First-principles data

At the DFT-r2SCAN level, Ir6HfMg5 (Cmmm, No. 65) shows a NN Mg–Ir separation of 2.67 Å and a NN Hf–Ir separation of 2.71 Å.

At the r2SCAN+rVV10 level, HfHgCsTe3 (P-1, No. 2) shows a shortest Hg–Hg bond length of 2.69 Å, a NN Hf–Te separation of 2.79 Å and a NN Cs–Te separation of 3.68 Å.

At the r2SCAN+U+rVV10 level, Fe2TlK3Cl9 (Cm, No. 8) shows a NN Fe–Cl separation of 2.34 Å, a NN Tl–Cl separation of 2.93 Å and a NN K–Cl separation of 2.99 Å.

At the r2SCAN+rVV10 level, Li2BaSnSe4 (I-42m) shows a NN Sn–Se separation of 2.53 Å, a NN Li–Se separation of 2.64 Å and a NN Ba–Se separation of 3.31 Å.

At the r2SCAN+rVV10 level, VLi3Se2S2 (Cmm2, No. 35) shows a NN V–S separation of 2.15 Å, a NN V–Se separation of 2.28 Å and a NN Li–S separation of 2.42 Å.

At the r2SCAN+rVV10 level, CdHg2Br6 (C2/m, No. 12) shows a NN Hg–Br separation of 2.53 Å and a NN Cd–Br separation of 2.64 Å.

According to DFT-r2SCAN, KNa4CuO2S (P4/mmm) has a NN Cu–O separation of 1.78 Å, a NN Na–O separation of 2.31 Å, a NN K–O separation of 2.55 Å and a NN Na–S separation of 3.13 Å.

According to DFT-r2SCAN, Ni8Zr3Mg (R3m, No. 160) has a shortest Ni–Ni bond length of 2.40 Å, a NN Zr–Ni separation of 2.76 Å and a NN Mg–Ni separation of 2.79 Å.

At the r2SCAN+rVV10 level, PuNpK2S4 (P2/m, No. 10) shows a NN Np–S separation of 2.82 Å, a NN Pu–S separation of 2.82 Å and a NN K–S separation of 3.19 Å.

At the DFT-r2SCAN level, CrMo3W6 (P2_1/m, No. 11) shows a NN W–Cr separation of 2.63 Å, a NN W–Mo separation of 2.68 Å and a shortest W–W bond length of 2.69 Å.

According to DFT-r2SCAN, Ti2NbCo9 (R-3m) has a shortest Co–Co bond length of 2.31 Å, a NN Ti–Co separation of 2.67 Å and a NN Nb–Co separation of 2.72 Å.

At the DFT-r2SCAN level, GaAu5Ag (P4/mmm, No. 123) shows a NN Au–Ga separation of 2.62 Å and a NN Ag–Au separation of 2.93 Å.